Simulation summary

brookite titanium dioxide, uniaxial [001] strain of -1.6% / GFN1-xTB (tight binding) / E(ε) − E(0) 1.560 meV atom⁻¹ / applied uniaxial stress (σ > 0 for tension) -3.240 GPa
NaCuC2 (P4/mmm), uniaxial [100] strain of -0.5% / DFT (PBEsol) / E(ε) − E(0) 0.049 meV atom⁻¹ / applied uniaxial stress (σ > 0 for tension) -0.186 GPa
BaCaZnBi2 (Cmc21), +0.5% biaxial strain in the (001) plane / DFT (PBEsol) / E(ε) − E(0) 0.404 meV atom⁻¹ / ⟨σ_∥⟩ (tension positive) 0.413 GPa
In3Ga2P3Sb2 (R3m), uniaxial [1-100] strain of +1% / DFT (r2SCAN) / E(ε) − E(0) 0.678 meV atom⁻¹ / applied uniaxial stress (σ > 0 for tension) 0.804 GPa
TaNbCo2Si2 (P-4m2), -1.5% biaxial strain in the (001) plane / r2SCAN+rVV10 / E(ε) − E(0) 8.847 meV atom⁻¹ / ⟨σ_∥⟩ (tension positive) -6.540 GPa
Cd2ZnTe3 (P3m1), +1% (0001) biaxial strain, out-of-plane dimension fixed / Stillinger-Weber (force field) / E(ε) − E(0) 2.218 meV atom⁻¹ / ⟨σ_∥⟩ (tension positive) 1.100 GPa
orthorhombic NiGe (Pnma), +3% uniaxial strain along [010], other dimensions held / DFT (PBEsol) (remark: doubtful) / E(ε) − E(0) 7.197 meV atom⁻¹
ZrSSe (P21/m), +1.5% biaxial strain in the (100) plane / rVV10 / E(ε) − E(0) 4.561 meV atom⁻¹ / ⟨σ_∥⟩ (tension positive) 1.929 GPa
ordered Mg0.5Cd0.5O (R-3m), +2.4% (0001) biaxial strain, out-of-plane dimension fixed / DFT (PBEsol) / E(ε) − E(0) 12.39 meV atom⁻¹ / ⟨σ_∥⟩ (tension positive) 7.294 GPa
Ag2PbO2 (silver plumbite) (C2/c), +2.4% (010) biaxial strain, out-of-plane dimension fixed / r2SCAN+rVV10 / E(ε) − E(0) 9.492 meV atom⁻¹ / ⟨σ_∥⟩ (tension positive) 3.498 GPa
AlN (F-43m), +2.25% shear strain between [110] and [001] / AM05 / E(ε) − E(0) 2.998 meV atom⁻¹ / stress in shear 4.057 GPa
SnPbGe4 (Imm2), under +6.75% shear between [010] and [100] / PET-OMAD-S (machine-learned potential) / E(ε) − E(0) 5.290 meV atom⁻¹ / stress in shear 0.930 GPa
GeSbSe3 (R-3), +1% uniaxial strain along [1-100] / rVV10 / E(ε) − E(0) 0.447 meV atom⁻¹ / applied uniaxial stress (σ > 0 for tension) 0.514 GPa
hcp ruthenium (P63/mmc), uniaxial [0001] strain of +1.5% / N12 (remark: doubtful) / E(ε) − E(0) 4.670 meV atom⁻¹
KAuSe2 (P4/mbm), -3% biaxial strain in the (100) plane, other dimensions held / DFT (LDA) / E(ε) − E(0) 13.75 meV atom⁻¹ / ⟨σ_∥⟩ (tension positive) -3.007 GPa
ScZrRuCo (P4mm), +1.2% biaxial strain in the (100) plane / PET-OMat-S (machine-learned potential) / E(ε) − E(0) 4.153 meV atom⁻¹ / ⟨σ_∥⟩ (tension positive) 3.285 GPa